DFT results

At the r2SCAN+rVV10 level, the Mo/o-Hf₀.₅Zr₀.₅O₂/Mo stack in short circuit ((001)-oriented Pca2_1 film, (110)-oriented metal) (8 cation planes thick, ordered alloy, bcc Mo strained to fit the film, abrupt single-domain model, polarization counted from cubic fluorite, with Zn in place of all the outermost cations and 1 O removed for each outermost cation at its top interface, polarized toward the top interface, at the interface that the polarization points toward) (remark: not checked against measurements; the film became distorted at an interface; the film reconstructed here) shows an areal number density of film O to electrode Mo contacts of 5.0 per nm², a shortest O(film)–Mo(electrode) distance of 2.05 Å, an avg. contact length, film O to electrode Mo of 2.11 Å, an areal number density of film Zn to electrode Mo contacts of 21.5 per nm², a shortest Zn(film)–Mo(electrode) distance of 2.55 Å and an avg. contact length, film Zn to electrode Mo of 2.80 Å.